DFT results

Q: What does r²SCAN give for Al₂Ca₃P₄ (C2/c, no. 15)?
A: The distance to the next valence band is 0.37 eV.

Q: What does r2SCAN+rVV10 give for BiInSe₃ (R3m, no. 160)?
A: The distance to the next valence band is 0.64 eV.

Task: estimate the r²SCAN result for Ca₃Co₂H₁₂ (P3̄m1, no. 164).
Answer: distance to the next valence band 0.00 eV

Task: estimate the r²SCAN result for BaIn₂O₄ (Pnma, no. 62).
Answer: distance to the next valence band 0.00 eV

Q: What does r2SCAN+rVV10 give for C₁₃H₉ClOS (P2₁, no. 4)?
A: The distance to the next valence band is 0.00 eV.

Task: estimate the r²SCAN result for Bi₂CaF₄S₂ (I4/mmm, no. 139).
Answer: distance to the next valence band 0.57 eV

Task: estimate the r²SCAN result for RhPS (Pca21).
Answer: distance to the next valence band 0.00 eV

Task: estimate the r2SCAN+rVV10 result for C₁₄H₁₂BrClN₂O₄ (P2₁, no. 4).
Answer: distance to the next valence band 0.00 eV

Task: estimate the r²SCAN result for TlLaCr2O8 (P4/nnc).
Answer: distance to the next valence band 0.00 eV

Q: What does r2SCAN+rVV10 give for CdGa2Se2S2 (C2)?
A: The distance to the next valence band is 0.04 eV.

Task: estimate the r2SCAN+rVV10 result for Cs₃KMo₂S₈ (P3̄m1, no. 164).
Answer: distance to the next valence band 0.01 eV

Q: What does r2SCAN+rVV10 give for Bi₂Cs₃PmTe₆ (C2/m, no. 12)?
A: The distance to the next valence band is 0.00 eV.

Task: estimate the r2SCAN+rVV10 result for Cl₆Fr₂LaTl (Fm3̄m, no. 225).
Answer: distance to the next valence band 1.49 eV

Task: estimate the r²SCAN result for Ag₂C₇Cs₃N₇S₇Sr (I4̄2m, no. 121).
Answer: distance to the next valence band 0.00 eV

Task: estimate the r²SCAN result for Mg2ScTaN4 (P2/m).
Answer: distance to the next valence band 0.00 eV

Task: estimate the r2SCAN+rVV10 result for Br₂FY₂ (C2/m, no. 12).
Answer: distance to the next valence band 0.39 eV

Q: What does r²SCAN give for CaC2 (Immm)?
A: The distance to the next valence band is 0.73 eV.

Task: estimate the r2SCAN+rVV10 result for C3H6BrLiN2 (P21/c).
Answer: distance to the next valence band 0.00 eV

Q: What does r²SCAN give for NaPbVO5 (C2/c)?
A: The distance to the next valence band is 0.12 eV.

Q: What does r2SCAN+rVV10 give for RbPrSeS (R3m)?
A: The distance to the next valence band is 0.00 eV.

Task: estimate the r2SCAN+rVV10 result for Cl₅RbSn₂ (I4/mcm, no. 140).
Answer: distance to the next valence band 0.03 eV

Task: estimate the r2SCAN+rVV10 result for BrCl₂Tl₃ (Immm, no. 71).
Answer: distance to the next valence band 0.62 eV

Q: What does r²SCAN give for MoO₈V₂ (C2/m, no. 12)?
A: The distance to the next valence band is 0.08 eV.

Task: estimate the r²SCAN result for GeSe₄Zn₂ (I4̄2m, no. 121).
Answer: distance to the next valence band 0.01 eV

Q: What does r²SCAN give for Na2LuWO4(PO4) (Ibca)?
A: The distance to the next valence band is 0.00 eV.

Q: What does r2SCAN+rVV10 give for GeLi₂Se₄Sn (Cm, no. 8)?
A: The distance to the next valence band is 0.36 eV.

Task: estimate the r2SCAN+rVV10 result for Br₅Nd₃S₂ (Pnma, no. 62).
Answer: distance to the next valence band 0.00 eV

Q: What does r²SCAN give for H₄Rb₂Zn (Pnma, no. 62)?
A: The distance to the next valence band is 0.00 eV.

Q: What does r²SCAN give for H₂MgO₈Se₂ (P2₁/c, no. 14)?
A: The distance to the next valence band is 0.00 eV.

Task: estimate the r²SCAN result for Na2TaPN4 (I-4).
Answer: distance to the next valence band 0.00 eV

Task: estimate the r2SCAN+rVV10 result for Sr5P3F (P63/mcm).
Answer: distance to the next valence band 0.97 eV

Q: What does r2SCAN+rVV10 give for Ag3SbSe4 (Pmn21)?
A: The distance to the next valence band is 0.00 eV.